{"compound": "Nb₂Pd", "space_group": "Fmmm, no. 69", "system": "under biaxial strain of +0.5% in the (100) plane", "method": "DFT (r2SCAN)", "remark": "without LO-TO splitting", "highest optical phonon frequency at Γ [cm^-1]": 225}
{"compound": "L10 VPt", "system": "under biaxial strain of +4.5% in the (100) plane", "method": "PET-OMat-S (machine-learned potential)", "elastic strain energy [meV per atom]": 85.70, "half-trace of the in-plane stress tensor (compression negative) [GPa]": 19.79}
{"compound": "SrCaRu₂P₂", "space_group": "Imma, no. 74", "method": "DFT (PBEsol)", "density of states within about 0.4 eV of the Fermi energy [states/eV per atom]": 0.557, "Hill shear modulus [GPa]": 36.06, "Young's modulus (Voigt–Reuss–Hill average) [GPa]": 84.04, "highest Γ-point phonon frequency of the simulation cell [cm^-1]": 385.5, "Voigt-Reuss-Hill Poisson ratio ν_VRH": 0.165, "polycrystalline P-wave velocity [km s⁻¹]": 4.262}
{"compound": "InGaAl2P4", "space_group": "P3m1", "method": "DFT (r2SCAN)", "lowest Γ-point phonon frequency excluding acoustic modes (imaginary reported as negative) [cm^-1]": 56.86, "average lattice thermal conductivity at 300 K [W/mK]": 38.50, "lattice contribution to the thermal conductivity normal to the c axis at 300 K [W/mK]": 46.31, "κ_ph ∥ c at 300 K [W/mK]": 22.88, "mean κ_lat of the monoisotopic crystal at T = 300 K [W/mK]": 39.06}
{"compound": "CrTiSi₃C₅", "space_group": "P3m1, no. 156", "method": "OFR2", "largest single-site spin moment (m_max) [Bohr magnetons]": 2.036}
{"compound": "Zn₃WN₄", "space_group": "I4̄2m, no. 121", "method": "PET-OMat-S (machine-learned potential)", "single-crystal elastic constant C44 [GPa]": 81.37, "Voigt-Reuss-Hill Poisson ratio ν_VRH": 0.304, "polycrystalline P-wave velocity [km s⁻¹]": 5.528, "transverse acoustic velocity v_T in polycrystalline form [km s⁻¹]": 2.933, "elastic Debye temperature θ_D [K]": 419.8}
{"compound": "Mg₂Si", "space_group": "Fm3̄m, no. 225", "system": "strained +1.5% in shear between [001] and [110]", "method": "DFT (r2SCAN)", "elastic strain energy [meV per atom]": 0.755, "σ_shear [GPa]": 0.765}
{"compound": "KAlSeTe", "space_group": "I2₁2₁2₁, no. 24", "method": "DFT (PBEsol)", "remark": "without LO-TO splitting", "highest optical phonon frequency at Γ [cm^-1]": 370}
{"compound": "Ti₂HfNi", "space_group": "P4/mmm, no. 123", "method": "HISS", "density of states within about 0.2 eV of the Fermi energy [states/eV per atom]": 0.679, "mean Fermi velocity ⟨v_F⟩ [10⁵ m/s]": 3.134}
{"compound": "Ti2CuIn", "space_group": "P4/mmm", "method": "r²SCAN+SOC", "density of states within about 0.2 eV of the Fermi energy [states/eV per atom]": 0.595, "largest single-site spin moment (m_max) [Bohr magnetons]": 0.869, "maximum magnitude of the site-projected orbital moment [Bohr magnetons]": 0.013}
{"compound": "ordered PbGe₀.₅Sn₀.₅", "space_group": "Pmm2, no. 25", "system": "at p = 3 GPa", "method": "DFT (r2SCAN)", "atomic volume [Å³/atom]": 33.0}
{"compound": "Ti4Co7Ni", "space_group": "P2/m", "system": "at 5 GPa", "method": "optB86b-vdW", "density of states within about 0.4 eV of the Fermi energy [states/eV per atom]": 1.370}
{"compound": "BaCu4P2", "space_group": "Cmmm", "method": "hybrid DFT (HSE06)", "formation enthalpy [eV/atom]": -0.48}
{"compound": "AlB₄Sb₅", "space_group": "R3m, no. 160", "method": "TM", "formation enthalpy [eV/atom]": 0.39}
{"compound": "In₄AlP₃Sb₂", "space_group": "Imm2, no. 44", "system": "at p = 4 GPa", "method": "SevenNet-0 (machine-learned potential)", "lowest Γ-point phonon frequency excluding acoustic modes (imaginary reported as negative) [cm^-1]": 30.54}
{"compound": "wurtzite MgSe", "space_group": "P63mc", "system": "+2% biaxial strain in the (0001) plane, other dimensions held", "method": "RS-DDH", "calculated band gap [eV]": 3.99, "experiment": "unstrained MgSe (zinc blende, F-43m): band gap 4.05 eV (300 K)"}